Compound	Method	Quadrupole coupling size (B) [MHz]	Highest NQR line (B) [MHz]
tetragonal chromium monoboride	r²SCAN	0.072	0.037